Task: estimate the r2SCAN meta-GGA result for KScS2 [R-3m, #166].
Answer: calculated band gap 2.14 eV

Q: What does DD-r²SCANH with spin-orbit coupling give for Na2ZnGeS4 [I-4, #82]?
A: The calculated band gap is 4.53 eV.

Task: estimate the HSEsol result for Ag16Cd7TcSi8O32 [P1, #1].
Answer: calculated band gap 0.62 eV

Q: What does GW (G0W0 from r²SCAN) give for CaTi2O5 [Pmmn, #59]?
A: The calculated band gap is 5.54 eV.

Q: What does r²SCANh give for ordered GaSb0.5P0.5 [I-42d, #122]?
A: The calculated band gap is 1.70 eV.

Task: estimate the HSE06 hybrid DFT result for BiZrO4 [P-1, #2].
Answer: calculated band gap 2.51 eV

Q: What does DD-RSH-CAM give for Ca2SiS4 (calcium thiosilicate) [Pnma, #62]?
A: The calculated band gap is 5.28 eV.

Q: What does r²SCAN0 give for Ba8Zr7VO24 [I4/mmm, #139]?
A: The calculated band gap is 4.00 eV.

Task: estimate the HSE06 hybrid DFT result for Sr15SnNb8O24N8 [Cm, #8].
Answer: calculated band gap 1.49 eV

Task: estimate the r2SCAN meta-GGA result for LiCuFeO4 [Imma, #74].
Answer: calculated band gap 0.71 eV

Task: estimate the r²SCAN+rVV10 result for Tl8PbSnTe6 [I4/m, #87].
Answer: calculated band gap 0.30 eV

Task: estimate the HSE06 hybrid DFT result for Ag2SiS3 [P2_1/c, #14].
Answer: calculated band gap 2.53 eV